With B3LYP-D4/C-PCM with no outer waters, we obtain for aqueous [FeCl2(OH)(H2O)2] (distorted trigonal bipyramidal, sextet) a shortest bonded Fe–Cl distance of 2.263 Å, a longest bonded Fe–Cl distance of 2.290 Å, a Fe–OH bond length of 1.848 Å, a minimum Fe–O(H2O) bond distance of 2.089 Å and a length of the longest iron–water bond of 2.233 Å.